First-principles data

[DFT-r2SCAN] Si21Al10.3Y6.9O49.4N12.3 glass (remark: a learned potential made the glass): formation energy per atom (ΔE_f) = -2.706 eV per atom
[r2SCAN+rVV10] Si0.143B0.857:H glass (9 at.% H, mass density 1.985 g cm⁻³) (remark: a learned potential made the glass): modulus of elasticity = 177 GPa, average CN = 5.56, mean bond length ⟨d⟩ = 1.859 Å, formation energy per atom (E_form) = 0.223 eV per atom, pressure = -5.4 GPa
[DFT-r2SCAN] Sn-Ge-W-O glass (cation ratio Sn:Ge:W = 51:29:20) (remark: a learned potential made the glass): low-frequency dielectric constant = 11.9
[r2SCAN+rVV10] Si-Al-Y-O glass (cation ratio Si:Al:Y = 50:33:17) (remark: a learned potential made the glass): mass density (ρ) = 3.027 g/cm³, modulus of elasticity = 89.7 GPa, mean cationic coordination number ⟨CN⟩ = 4.54, mean bond length ⟨d⟩ = 1.850 Å, formation energy per atom (E_form) = -3.18 eV per atom
[r2SCAN+rVV10] amorphous Si50P30K20 oxide (remark: a learned potential made the glass): mass density (ρ) = 2.374 g/cm³, modulus of elasticity = 45.9 GPa, mean cationic coordination number ⟨CN⟩ = 4.63, mean bond length ⟨d⟩ = 1.984 Å, formation energy per atom (E_form) = -2.68 eV per atom
[r2SCAN with HSE06's shift] silicon-selenium-sulfur glass (5 at.% Si, 58 at.% Se and 37 at.% S) (remark: a learned potential made the glass; this method failed a lab check: Tauc gap, between like materials): computed Tauc band gap = 1.79 eV
[r2SCAN with HSE06's shift] amorphous Ta48Hf26Al15Nb11 oxide (remark: a learned potential made the glass): computed Tauc band gap = 4.61 eV, refractive index at a wavelength of 633 nm = 2.037
[DFT-r2SCAN] boron-nitrogen glass (59 at.% B and 41 at.% N, mass density 2.335 g cm⁻³) (remark: a learned potential made the glass): low-frequency dielectric constant = 7.66
[DFT-r2SCAN] amorphous Hf70Si30 oxynitride with 50% N (remark: a learned potential made the glass): low-frequency dielectric constant = 18.9
[r2SCAN+rVV10] Si-Al-O glass (cation ratio Si:Al = 52:48) (remark: a learned potential made the glass): mass density (ρ) = 2.583 g/cm³, modulus of elasticity = 82.3 GPa, mean cationic coordination number ⟨CN⟩ = 4.19, mean bond length ⟨d⟩ = 1.711 Å, formation energy per atom (E_form) = -3.04 eV per atom
[DFT-r2SCAN] Si-B-P-O glass (cation ratio Si:B:P = 50:40:10) (remark: a learned potential made the glass): low-frequency dielectric constant = 3.76
[r2SCAN+rVV10] amorphous Si52Al48 oxynitride with 30% N (remark: a learned potential made the glass): mass density (ρ) = 2.903 g/cm³, modulus of elasticity = 146 GPa, mean cationic coordination number ⟨CN⟩ = 4.16, mean bond length ⟨d⟩ = 1.753 Å, formation energy per atom (E_form) = -2.45 eV per atom
[r2SCAN+rVV10] La-Ta-Hf-Zr-O glass (cation ratio La:Ta:Hf:Zr = 50:24:21:5) (remark: a learned potential made the glass): mass density (ρ) = 7.238 g/cm³, modulus of elasticity = 92.5 GPa, mean cationic coordination number ⟨CN⟩ = 6.57, mean bond length ⟨d⟩ = 2.299 Å, formation energy per atom (E_form) = -3.60 eV per atom
[r2SCAN+rVV10] amorphous Si70Al15P15 oxide (remark: a learned potential made the glass): mass density (ρ) = 2.244 g/cm³, modulus of elasticity = 64.8 GPa, mean cationic coordination number ⟨CN⟩ = 4.03, mean bond length ⟨d⟩ = 1.626 Å, formation energy per atom (E_form) = -2.89 eV per atom
[r2SCAN with HSE06's shift] silver-silicon-tellurium-selenium glass (15 at.% Ag, 21 at.% Si, 56 at.% Te and 8 at.% Se) (remark: a learned potential made the glass): refractive index at a wavelength of 1550 nm = 3.965
[r2SCAN with HSE06's shift] amorphous Hf58Lu42 oxynitride with 50% N (remark: a learned potential made the glass): computed Tauc band gap = 3.19 eV, refractive index at a wavelength of 633 nm = 2.398